Mg4PdAl (space group I422) by PET-OMAD-S (machine-learned potential) -> C44 29.35 GPa, Poisson's ratio (Voigt–Reuss–Hill average) 0.339